The band of the rock of CH3 bonded to N (mixed with the rock of CH3 bonded to C; rock of CH2 bonded to C and N; the lower in wavenumber of 2 such; 4 modes per cell) at the reacting site before the step (O)2Hf(NEtMe)2* + H2O → (O)2Hf(NEtMe)(OH)* + HNEtMe (earlier: Hf(NEtMe)4 binds at O-H and loses NEtMe as HNEtMe, then the grafted group loses NEtMe as HNEtMe to another O-H) on amorphous SiO$_2$ with a surface OH density of 4.1 nm⁻² (cell covering 1.5 square nanometres) was studied in PBEsol (remark: not checked against measurements; one small patch, and a learned potential made the glass; rough, from few k-points), where its absolute IR intensity A per cell (E ∥ surface, both directions summed) equals 12 km/mol.
An O atom (of a hydroxyl; neighbours Ga at 1.89 Å (which has 4 O), Ga at 2.03 Å (6 O); H at 0.974 Å; 0.97 Å from the defect) at interstitial H (charge +1; as a hydroxyl; nearest metals Ga at 2.3 Å, Ga at 2.5 Å, Ga at 2.5 Å, Ga at 2.7 Å and Ga at 3.2 Å) in In-Ga-O in the amorphous phase (In:Ga at. ratio 1:5) was studied in HSE06 ΔSCF on r2SCAN geometries (remark: a learned potential made the glass; without the cell's charged background, about 0.2 eV higher per unit of positive charge), where its O 1s core-level binding energy shift relative to the O average in the defect-free film equals 1.52 eV.
the reaction MoO2(acac)2* → MoO(acac)2* + O* on Mo(321) precovered with 1.2 acac per nm² (1.67 nm² cell, acac: acetylacetonate) was studied in rev-vdW-DF2 (remark: this method missed its lab check on clean surfaces' barriers; the saddle has no imaginary mode on a rigid slab), where its E$_{TS}$ − E$_{IS}$, with the adsorbed reactant as initial state equals 0.64 eV and its transition-state energy referenced to the vapor-phase reactant equals -5.54 eV.
A surface N atom (bonded to H and Si, and to V of the adsorbate; donating an H bond to N; level with the adsorbate-free surface's top heavy atom) beside the adsorbed product of the step N-H* + VO(OiPr)3 → N-VO(OiPr)2* + iPrOH on β-Si$_3$N$_4$ (0001) facet functionalized with NH$_2$ at 6.0/nm² and NH at 6.0/nm² (areal coverage of 0.67 per square nanometer) was studied in PBEsol ΔSCF on r2SCAN+rVV10 geometries (remark: its lab check passed, but had no case like this; the product may have lower forms), where its BE(N 1s) relative to E$_{vac}$ of the surface prior to adsorption (single-line experimental calibration) equals 401.09 eV and its ΔE$_B$(N 1s) relative to the substrate line equals 0.54 eV.